MnB2 (P6/mmm) by DFT (LDA) => density of states within about 0.4 eV of the Fermi level 0.336 states/eV per atom, largest spin moment on one atom 1.990 μB [experiment: ordered moment = 2.6 μB (for Mn, 77 K)]
L12 Ni₃Pt (Pm-3m), spins alternating (111) planes by DFT-HSE06 => density of states within about 0.4 eV of the Fermi level 0.318 states/eV per atom, largest spin moment on one atom 0.876 μB
V₄Hf₃N₇ (C2/m) by r²SCAN+SOC => density of states within about 0.4 eV of the Fermi level 0.286 states/eV per atom
Hf3Zr2VN6 (P3m1) by DFT-HSE06 => density of states within about 0.4 eV of the Fermi level 0.281 states/eV per atom
Ta₄Zr₃C₇ (R3m) by vdW-DF-cx => density of states within about 0.4 eV of the Fermi level 0.282 states/eV per atom
Cd₃Mg₄Se₅Te₂ (R3m) by DFT-HSE06 => density of states within about 0.4 eV of the Fermi level 0.051 states/eV per atom
NbVSr₂O₆ (C2/m), spins ferromagnetic by DFT-r2SCAN => density of states within about 0.4 eV of the Fermi level 0.267 states/eV per atom
Cu2SiSe3 (Cm), Cm order with 50% unlike pairs by DFT-r2SCAN => density of states within about 0.4 eV of the Fermi level 0.251 states/eV per atom, energy relative to the Imm2 order 95.14 meV/atom